Calculations on Hf3Ag (space group Pm-3n) with r2SCAN yield a hafnium 5d occupation number per atom of 3.1, an occupied Hf 5d band center relative to the Fermi level of -1.38 eV, a silver 4d occupation number per atom of 9.6 and an occupied Ag 4d band center relative to the Fermi level of -5.34 eV. With r2SCAN, we obtain for TaRhPd (space group I4mm) a tantalum 5d occupation number per atom of 3.7, an occupied Ta 5d band center relative to the Fermi level of -3.06 eV, a rhodium 4d occupation number per atom of 8.3, an occupied Rh 4d band center relative to the Fermi level of -2.77 eV, a palladium 4d occupation number per atom of 9.2 and an occupied Pd 4d band center relative to the Fermi level of -3.44 eV. With r2SCAN, we obtain for CrFeB$_{3}$ (space group Cmcm, no. 63) a chromium 3d occupation number per atom of 5.1, an occupied Cr 3d band center relative to the Fermi level of -2.93 eV, an iron 3d occupation number per atom of 6.7, an occupied Fe 3d band center relative to the Fermi level of -3.01 eV, a boron 2p occupation number per atom of 2.6 and an occupied B 2p band center relative to the Fermi level of -5.97 eV. Calculations on Nb$_{4}$GeB$_{2}$P (space group P-6m2, no. 187) with r2SCAN yield a niobium 4d occupation number per atom of 4.2, an occupied Nb 4d band center relative to the Fermi level of -2.96 eV, a germanium 4s occupation number per atom of 1.4, an occupied Ge 4s band center relative to the Fermi level of -8.81 eV, a germanium 4p occupation number per atom of 2.7 and an occupied Ge 4p band center relative to the Fermi level of -2.96 eV. With r2SCAN, we obtain for RbBi$_{3}$O$_{4}$Cl$_{2}$ (space group Amm2, no. 38) an oxygen 2p occupation number per atom of 5.0, an O 2p-band center vs. VBM (occupied states) of -2.03 eV, a chlorine 3p occupation number per atom of 5.7 and a Cl 3p-band center vs. VBM (occupied states) of -1.30 eV. Calculations on Sn$_{5}$Bi (space group P6/mmm, no. 191) with r2SCAN yield a bismuth 6p occupation number per atom of 3.0 and an occupied Bi 6p band center relative to the Fermi level of -3.15 eV. With r2SCAN, we obtain for CsKSiO$_{3}$ (space group P-1, no. 2) an oxygen 2p occupation number per atom of 5.2 and an O 2p-band center vs. VBM (occupied states) of -1.98 eV. Calculations on K2Ag2SiS4 (space group Fddd) with r2SCAN yield a potassium 3p occupation number per atom of 6.0, a K 3p-band center vs. VBM (occupied states) of -13.39 eV, a silver 4d occupation number per atom of 9.8, an Ag 4d-band center vs. VBM (occupied states) of -3.22 eV, a silicon 3p occupation number per atom of 2.2 and a sulfur 3p occupation number per atom of 4.9. With r2SCAN, we obtain for HfPt$_{9}$Al$_{2}$ (space group P4/mmm, no. 123) a hafnium 5d occupation number per atom of 2.9, an occupied Hf 5d band center relative to the Fermi level of -3.87 eV, a platinum 5d occupation number per atom of 8.9, an occupied Pt 5d band center relative to the Fermi level of -3.63 eV, an aluminum 3p occupation number per atom of 2.1 and an occupied Al 3p band center relative to the Fermi level of -5.03 eV. Calculations on (NH4)2ReCl6 (space group Fm-3m) with r2SCAN+rVV10 yield a nitrogen 2p occupation number per atom of 4.2, a N 2p-band center vs. VBM (occupied states) of -8.81 eV, a hydrogen 1s occupation number per atom of 0.4, a H 1s-band center vs. VBM (occupied states) of -8.81 eV, a rhenium 5d occupation number per atom of 4.9 and a Re 5d-band center vs. VBM (occupied states) of -3.14 eV. Calculations on Y$_{2}$IrSn$_{2}$ (space group C2/m, no. 12) with r2SCAN yield a tin 5p occupation number per atom of 2.9 and an occupied Sn 5p band center relative to the Fermi level of -2.83 eV. With r2SCAN+rVV10, we obtain for In$_{5}$Sn$_{2}$Bi$_{5}$ (space group C2/m, no. 12) an indium 5s occupation number per atom of 1.5, an occupied In 5s band center relative to the Fermi level of -4.44 eV, an indium 5p occupation number per atom of 1.6, a tin 5s occupation number per atom of 1.6, an occupied Sn 5s band center relative to the Fermi level of -6.60 eV and a tin 5p occupation number per atom of 2.3. Calculations on holmium chromate(V) (HoCrO$_{4}$) (space group I4$_{1}$/a, no. 88) with r2SCAN+U yield a holmium 5d occupation number per atom of 1.1, a Ho 5d-band center vs. VBM (occupied states) of -4.46 eV, a chromium 3d occupation number per atom of 3.9, a Cr 3d-band center vs. VBM (occupied states) of -4.61 eV, an oxygen 2p occupation number per atom of 4.8 and an O 2p-band center vs. VBM (occupied states) of -3.72 eV. Calculations on C$_{16}$H$_{13}$FO$_{3}$S (space group P-1, no. 2) with r2SCAN+rVV10 yield a sulfur 3p occupation number per atom of 1.7, a S 3p-band center vs. VBM (occupied states) of -7.33 eV, a fluorine 2p occupation number per atom of 5.3 and a F 2p-band center vs. VBM (occupied states) of -5.78 eV. Calculations on MgAg$_{6}$Ga$_{2}$ (space group C2/m, no. 12) with r2SCAN yield a silver 4d occupation number per atom of 9.8, an occupied Ag 4d band center relative to the Fermi level of -5.20 eV, a gallium 4s occupation number per atom of 1.5, an occupied Ga 4s band center relative to the Fermi level of -6.46 eV, a gallium 4p occupation number per atom of 2.9 and an occupied Ga 4p band center relative to the Fermi level of -3.18 eV. With r2SCAN, we obtain for Ba$_{4}$GeBi (space group C2/c, no. 15) a bismuth 6s occupation number per atom of 1.9, an occupied Bi 6s band center relative to the Fermi level of -10.60 eV, a bismuth 6p occupation number per atom of 4.9 and an occupied Bi 6p band center relative to the Fermi level of -2.15 eV. Calculations on Mg$_{2}$ZrPd$_{8}$ (space group C2/m, no. 12) with r2SCAN yield a zirconium 4d occupation number per atom of 2.7, an occupied Zr 4d band center relative to the Fermi level of -3.22 eV, a palladium 4d occupation number per atom of 9.4 and an occupied Pd 4d band center relative to the Fermi level of -2.89 eV. With r2SCAN, we obtain for Y2Ni2Ga (space group Immm) an yttrium 4d occupation number per atom of 2.1, an occupied Y 4d band center relative to the Fermi level of -2.22 eV, a nickel 3d occupation number per atom of 8.9, an occupied Ni 3d band center relative to the Fermi level of -1.96 eV, a gallium 4s occupation number per atom of 1.2 and an occupied Ga 4s band center relative to the Fermi level of -6.90 eV. Calculations on AgGeF$_{5}$ (space group C2/c, no. 15) with r2SCAN yield a fluorine 2p occupation number per atom of 5.6 and a F 2p-band center vs. VBM (occupied states) of -4.32 eV. With r2SCAN, we obtain for Hf$_{4}$CoAuP$_{2}$ (space group Pm, no. 6) a hafnium 5d occupation number per atom of 3.1, an occupied Hf 5d band center relative to the Fermi level of -2.59 eV, a cobalt 3d occupation number per atom of 7.9, an occupied Co 3d band center relative to the Fermi level of -2.00 eV, a gold 5d occupation number per atom of 9.4 and an occupied Au 5d band center relative to the Fermi level of -6.03 eV. With r2SCAN, we obtain for Nb$_{2}$Ir$_{2}$In (space group P4/mbm, no. 127) a niobium 4d occupation number per atom of 4.2, an occupied Nb 4d band center relative to the Fermi level of -3.05 eV, an iridium 5d occupation number per atom of 7.9, an occupied Ir 5d band center relative to the Fermi level of -3.55 eV, an indium 5s occupation number per atom of 1.1 and an occupied In 5s band center relative to the Fermi level of -6.50 eV. With r2SCAN, we obtain for Ba$_{2}$Mg(OH)$_{6}$ (space group P2$_{1}$/c, no. 14) a barium 5p occupation number per atom of 5.9, a Ba 5p-band center vs. VBM (occupied states) of -9.99 eV, an oxygen 2p occupation number per atom of 5.3, an O 2p-band center vs. VBM (occupied states) of -1.80 eV, a hydrogen 1s occupation number per atom of 0.3 and a H 1s-band center vs. VBM (occupied states) of -4.70 eV. With r2SCAN, we obtain for Ti$_{4}$AlSn (space group C2/m, no. 12) a tin 5p occupation number per atom of 3.1 and an occupied Sn 5p band center relative to the Fermi level of -3.27 eV. With r2SCAN, we obtain for CoNi$_{3}$Ge$_{4}$ (space group Pm, no. 6) a cobalt 3d occupation number per atom of 8.0, an occupied Co 3d band center relative to the Fermi level of -1.83 eV, a nickel 3d occupation number per atom of 8.9, an occupied Ni 3d band center relative to the Fermi level of -2.46 eV, a germanium 4s occupation number per atom of 1.5 and an occupied Ge 4s band center relative to the Fermi level of -9.10 eV.